First-principles data

compound & space group & functional & result \\
\hline
AlCu9NiRu & P3m1 & optB88-vdW & density of states within about 0.4 eV of the Fermi level 0.590 states/eV per atom \\
GeSi3Sn2 & P2_1 & PBEsol & mean distance from Ge to its 4 nearest neighbours 2.594 Å; mean distance from Sn to its 4 nearest neighbours 2.700 Å \\